[rev-vdW-DF2] α-cristobalite SiO2(101) surface with 4.9 single silanol groups per nm², band of the Si-O stretch of OH bonded to Si (mixed with the bend of OH bonded to Si; motion of the slab's own bonds; the lower in wavenumber of 2 such; 2 modes per cell) at the reacting site before the step O-SiMe3* + ZrCp(NMe2)3 → O-Zr(C5H5)(NMe2)2* + SiMe3(NMe2) (earlier: SiMe3(NMe2) binds at O-H and loses NMe2 as HNMe2), 1.6 nm² cell: mean length of the stretching bonds = 1.645 Å